Simulation summary

Calculations on ordered Mg₀.₂₅Zn₀.₇₅O [No. 38] (+1.5% uniaxial strain along [001]) with DFT (PBE) yield an average volume per atom of 13.0 Å³/atom.